r2SCAN meta-GGA predicts that VO2F (Cc) (at 600 K) has a κL along a in a single 100 nm grain of 2.4 W/mK, a lattice thermal conductivity along the b axis within a single 100 nm grain of 2.4 W/mK and a κL along c in a single 100 nm grain of 4.0 W/mK.

r2SCAN+rVV10 predicts that VO5As (No. 14) (for T = 600 K) has a κL along a in a single 100 nm grain of 4.2 W/mK, a lattice thermal conductivity along the b axis within a single 100 nm grain of 1.2 W/mK and a κL along c in a single 100 nm grain of 4.0 W/mK.

r2SCAN meta-GGA gives CeNF (No. 129) (for T = 600 K) a κL along a in a single 100 nm grain of 4.5 W/mK, a lattice thermal conductivity along the b axis within a single 100 nm grain of 4.5 W/mK and a κL along c in a single 100 nm grain of 2.1 W/mK.

r2SCAN meta-GGA predicts that TeO3 (No. 62) (for T = 600 K) has a κL along a in a single 100 nm grain of 14 W/mK, a lattice thermal conductivity along the b axis within a single 100 nm grain of 13 W/mK and a κL along c in a single 100 nm grain of 13 W/mK.

r2SCAN meta-GGA gives HgAgAsS3 (No. 9) (for T = 300 K) a κL along a in a single 100 nm grain of 0.35 W/mK, a lattice thermal conductivity along the b axis within a single 100 nm grain of 0.34 W/mK and a κL along c in a single 100 nm grain of 0.32 W/mK.

r2SCAN meta-GGA predicts that AlScCa2S5 (No. 36) (for T = 600 K) has a κL along a in a single 100 nm grain of 1.9 W/mK, a lattice thermal conductivity along the b axis within a single 100 nm grain of 0.70 W/mK and a κL along c in a single 100 nm grain of 0.71 W/mK.

r2SCAN meta-GGA gives RuAsTe (No. 14) (for T = 600 K) a κL along a in a single 100 nm grain of 6.8 W/mK, a lattice thermal conductivity along the b axis within a single 100 nm grain of 7.5 W/mK and a κL along c in a single 100 nm grain of 7.5 W/mK.

r2SCAN meta-GGA predicts that LaBa2F6 (No. 71) (for T = 300 K) has a κL along a in a single 100 nm grain of 2.1 W/mK, a lattice thermal conductivity along the b axis within a single 100 nm grain of 2.0 W/mK and a κL along c in a single 100 nm grain of 2.1 W/mK.

r2SCAN+rVV10 gives YbOCl (R-3m) (at 600 K) a κL along a in a single 100 nm grain of 6.4 W/mK, a lattice thermal conductivity along the b axis within a single 100 nm grain of 6.4 W/mK and a κL along c in a single 100 nm grain of 0.40 W/mK.

r2SCAN+rVV10 gives YPSe3S (P-1) (at 300 K) a κL along a in a single 100 nm grain of 1.1 W/mK, a lattice thermal conductivity along the b axis within a single 100 nm grain of 0.82 W/mK and a κL along c in a single 100 nm grain of 0.34 W/mK.

r2SCAN+U gives MnOF (No. 74) (for T = 600 K) a κL along a in a single 100 nm grain of 7.2 W/mK, a lattice thermal conductivity along the b axis within a single 100 nm grain of 1.8 W/mK and a κL along c in a single 100 nm grain of 2.9 W/mK.

r2SCAN+rVV10 predicts that Ba3TeSe2 (No. 164) (for T = 300 K) has a κL along a in a single 100 nm grain of 3.7 W/mK, a lattice thermal conductivity along the b axis within a single 100 nm grain of 3.7 W/mK and a κL along c in a single 100 nm grain of 3.9 W/mK.